Calculated properties

Formula; Space group; Method; Formation energy from the elements [eV atom⁻¹]
orthorhombic ErFeIr; Imma; DFT-r2SCAN; -0.7